Computed values

With r²SCAN, we obtain for the Co_Cu–F_Cu defect pair in Cu (copper) in Fm-3m (supercell of 108 sites, pair 4.61 Å apart on sites 4.37 Å apart, no host atom adjacent to both) (remark: this method missed its lab check on indium's pairs in Cu and Ag; a lower filling of the d orbitals may be missing) a binding energy (positive if they attract) of 0.009 eV.
Calculations on the recoil ejection of TiO2 from the surface of initially bare TiN(100), then modified (added O: 5.6 per nm²) (kick along the outward normal to the group TiO2 as a whole with ligands that it shared with its neighbours, which has 2 Ti-N and 2 O-Ti bonds to the surface and whose Ti lies 1.04 Å below the highest atom, 0.71 nm² cell at 0 K, one trajectory after a recoil of 16.89 eV) with r²SCAN molecular dynamics yield a force pulling the TiO2 back (at 92.36 fs) of 1.79 eV/Å and a force pulling the TiO2 back (at 117.52 fs) of 0.49 eV/Å.
Calculations on O on C's site next to Sn on C's site in C in Fd-3m (charge -1, spin 1/2, about C1 symmetry, nucleus: Sn with 1 O at 1.84 Å and 7 C at 1.92 to 2.56 Å, part of the defect, 2.52 Å from the atom with the most spin) with PBEsol on HSE06 geometries yield a net spin on the atom (in its Voronoi cell) of 0.007 electrons.
Calculations on Si/Ti-terminated Ti5Si3(0001) with one Ti atom 1.1 Å below the surface replaced by Ga with BEEF-vdW on rescaled rev-vdW-DF2 geometries (remark: the same calculation in rev-vdW-DF2 missed its lab check on pure metals) yield a substitution energy (Ga taken from gaseous GaH3 minus 3/2 H2, Ti returned to solid Ti) of 0.20 eV.
Calculations on a C atom (in C6O5W; bonded to O and W; one of 4 alike) of reacted W(CO)6 (split into C6O5W (on Ga and N) and O (on Ga)) on bare GaN(10-10) (coverage 1.01 per nm²) with r²SCAN ΔSCF on r²SCAN+rVV10 geometries (remark: its lab check passed, but had no case like this; other products may be lower; less sure, as electrons probably drifted into a level that the hole pulls down) yield a core-level C 1s binding energy (from the vacuum level of the adsorbate-free surface, calibrated to one measured line) of 291.84 eV.
Calculations on an O atom (bonded to 1 Si at 1.63 Å and 1 Hf at 1.96 Å with an angle of 128°; 4.2 Å from the defect's centre; 2.0 Å into the amorphous SiO2 from the SiO2/HfO2 interface nearest the channel's upper face) at a Si dangling bond (backed by two Si and one Ge) with added Cl (charge 0; 0.5 Å into the amorphous SiO2 from the Si0.75Ge0.25/SiO2 interface at the channel's upper face) in a stack of HfO2/SiO2 on Si0.75Ge0.25(001) strained to Si with PBEsol ΔSCF on HSE06 geometries (remark: atoms' shifts narrowly missed their lab check; one small model of the interface; the alloy is an ordered stand-in; without the defect, a final state kept from drawing electrons into an empty level; a final state kept from drawing electrons into an empty level) yield a core-level O 1s binding-energy shift (relative to the same atom without the defect) of -0.09 eV, an initial-state part of the O 1s shift (relative to the same atom without the defect) of -0.04 eV and a final-state (screening) part of the O 1s shift (relative to the same atom without the defect) of -0.05 eV.
Calculations on aqueous-phase oxidation by peroxyacetic acid of the Si-Si bond in silicon modeled as a SiF3-Si(OH)3 cluster (3 additional explicit water molecules, 1 M etchant, stepwise oxidation) with ωB97M-V/C-PCM//B3LYP-D4 (remark: this method missed its lab check; the change with temperature is unreliable) yield a log10 of the Eyring rate per bond in s⁻¹ (80 °C, 1 mol/L of etchant) of 4.5.
With HSE06 ΔSCF on r²SCAN+rVV10 geometries, we obtain for a surface O atom (bonded to Ti; accepting an H bond from N, accepting 2 H bonds from O; 0.2 Å below the adsorbate-free surface's top heavy atom) beside reacted trimethyl(pyrrolidino)silane (turned into C7H18NSi (with H from the slab, with no bond to the surface)) on hydroxylated anatase TiO2(001), with 4.7 terminal OH per nm² (coverage 0.78 per nm²) (remark: its lab check passed, but had no case like this; the real surface's full reconstruction is left out; other products may be lower) a core-level O 1s binding energy (from the vacuum level of the adsorbate-free surface, calibrated to one measured line) of 535.30 eV and a core-level O 1s binding-energy shift (relative to the substrate's own line) of -0.45 eV.
With LDA on r²SCAN+rVV10 geometries, we obtain for a free-standing (100) slab of tetragonal (P42/nmc) Hf0.5Zr0.5O2 with 8 cation layers (indices in the a, b, c = 3.6, 3.6, 5.2 Å setting, Hf/Zr alternating plane by plane, after adsorption of 3 HCl per side per 37 Å² cell) (remark: not checked against measurements; the bare film is only metastable) an energy change from the bare film (per HCl taken up, negative if favorable) of -1.946 eV.
Calculations on the etch step (*N)2SiF2 + HF(g) + NH3(g) → (*N)SiF3 + *NH + NH3(g) (HF breaking the Si-N back bond, with NH3 as the proton's relay; once the site has reacted with 1 HF) on a-Si3N4 surface at coverages of 4.3 nm⁻² for NH2 and 4.3 nm⁻² for NH (at the Si atom initially bonded to two F (1.59, 1.61 Å) and two N (1.73, 1.75 Å), 1.75 Å bond cleaved, 1.16 nm² surface cell) with transition-state theory on HSE06-D3(BJ)//r²SCAN+rVV10 (remark: r2SCAN+rVV10 missed its lab check on barriers; a lower path may exist; a proton is already shared or passed in the adsorbed state; its edge-sharing tetrahedra may be unusually reactive; one patch of a glass that a learned potential made; one site of one small amorphous model; the surface is metastable, as it has a lower form) yield a log10 of the rate constant of crossing the barrier in s⁻¹ (from the adsorbed state, 250 °C) of -3.5 and a log10 of the rate constant of crossing the barrier in s⁻¹ (from the adsorbed state, 600 °C) of 2.6.
With DD-PBE0 on HSE06 geometries, we obtain for a fluorine interstitial defect neighboring titanium substituting for zirconium in baddeleyite (zirconia) (charge -2, spin 1/2, about C1 symmetry, nucleus: Zr with 7 O at 2.03 to 2.33 Å, 3.74 Å from the atom with the most spin) (remark: hardly checked against measurements for such a metal; the isotropic part is numerically unsure by about 3 MHz; the isotropic part lacks core polarization) an isotropic ⁹¹Zr hyperfine coupling a of -4.89 MHz.
With HSE, we obtain for a nitrogen interstitial defect neighboring silicon substituting for hafnium in baddeleyite-type hafnium oxide (charge +2, spin 1/2, about C1 symmetry, nucleus: Hf with 7 O at 2.01 to 2.31 Å, 3.18 Å from the atom with the most spin) (remark: the isotropic part lacks core polarization) an isotropic ¹⁷⁷Hf hyperfine coupling a of 21.5 MHz and an axial ¹⁷⁷Hf hyperfine coupling b (A∥ = a + 2b) of 2.79 MHz.